First-principles data

We ran a mean-field microkinetic model on rev-vdW-DF2 (worse than guessing on published processes) on thermal ALD of PtSi on Si-terminated PtSi(011) (axes b < a < c) from Pt(CH3)2(cod), then Si3H8 (doses: 10 Pa for 2 s then 100 Pa for 10 s, with 5 s purges, cod: 1,5-cyclooctadiene) (remark: this model missed its lab check; growth from the precursor alone may be false; the model has no sink for the precursor's carbon, so any that stays limits growth; saturation is unsure, as dense layers rebuild the surface; no growth of PtSi, with solid C favoured; that may be false, as this functional puts deposition too far uphill) and found that its net Pt growth per cycle (200 °C) is 0.00 atoms/nm², its net Si growth per cycle (200 °C) is 0.00 atoms/nm², its net Pt growth per cycle (300 °C) is 0.00 atoms/nm², its net Si growth per cycle (300 °C) is 0.00 atoms/nm², its net Pt growth per cycle (400 °C) is 0.00 atoms/nm² and its net Si growth per cycle (400 °C) is 0.00 atoms/nm².